Formula  System  Functional  Shortest bond from adsorbate H to surface Ru [Å]
atomic H on Me-amd/Ru(10-15) (2.4 Me-amd per nm²)  1.69 nm² cell, Me-amd: N,N'-dimethylacetamidinate  rev-vdW-DF2  1.89
atomic H adsorbed on Ru/Si-terminated CsCl-type RuSi(110) precovered with 3.1 PF3 per nm²  lateral cell area: 0.97 nm²  rev-vdW-DF2  1.64